Computed values

Li$_4$MoO$_5$ (P$\bar{1}$) by DFT (r2SCAN) → ∂E$_g$/∂p -7.8 meV/GPa, computed slope of E$_g$ versus the natural logarithm of volume 0.65 eV, computed hydrostatic deformation potential of the lowest direct gap (dE/d ln V) 0.29 eV, incompressibility K 83.7 GPa
SrLaAg$_2$ (Fm$\bar{3}$m) by DFT (r2SCAN) → interband ε$_2$ at 3 eV 6.0, interband ε$_2$ at 5 eV 6.4
Pd$_3$Au$_7$ (C2/m) by DFT (r2SCAN) → electronic DOS at the Fermi energy 0.29 per eV per atom
C$_{10}$H$_{16}$N$_2$O$_9$S$_3$ (P$\bar{1}$) by r2SCAN+rVV10 shifted to the HSE06 gap → refractive index for 589 nm light polarised at an angle of 51° to the b-axis 1.64, refractive index at 589 nm in a direction 37° from the a axis 1.70, principal refractive index at 589 nm (axis inclined 33° to c) 1.77
ThPu$_2$O$_6$ (P$\bar{3}$m1) by DFT (r2SCAN) → mean atomic volume 14 Å^3/atom
Sc$_4$Ni$_2$RhGa (R$\bar{3}$m) by DFT (r2SCAN) → real dielectric function ε$_1$(633 nm) 0.76, imaginary part of the dielectric function at 633 nm 10
Li$_2$AgBiI$_6$ (R3) by r2SCAN+rVV10 → minimum Li–I interatomic distance 2.92 Å, minimum Ag–I interatomic distance 2.94 Å, minimum Bi–I interatomic distance 3.08 Å
Zr6CuGa2 (P-62m) by DFT (r2SCAN) → electric field gradient V$_{zz}$ at Cu 7.16 ×10²¹ V/m², asymmetry parameter of the electric field gradient at Cu 0.00, magnitude of the Cu quadrupole coupling constant 38.1 MHz, Cu NQR frequency ν$_{NQR}$ (highest line) 19.0 MHz, electric field gradient V$_{zz}$ at Ga 9.51 ×10²¹ V/m², asymmetry parameter of the electric field gradient at Ga 0.00
Hf2CoP (P21/m) by DFT (r2SCAN) → DOS(E$_F$) (with SOC) 0.60 per eV per atom, E$_{coh}$ (SOC) 5.94 eV per atom
cubic double perovskite Sr$_2$GaSbO$_6$ by DFT (r2SCAN) → ∂E$_g$/∂p 73.5 meV/GPa, computed slope of E$_g$ versus the natural logarithm of volume -12.6 eV, computed hydrostatic deformation potential of the lowest direct gap (dE/d ln V) -12.6 eV, incompressibility K 171 GPa
CaMg$_{14}$Cu (Amm2) by DFT (r2SCAN) → electronic DOS at the Fermi energy 0.39 per eV per atom
Rb5Au4 (P21/c) by DFT (r2SCAN) → orbital-resolved DOS at E$_F$ for Au 5d (eV⁻¹ per Au atom) 0.015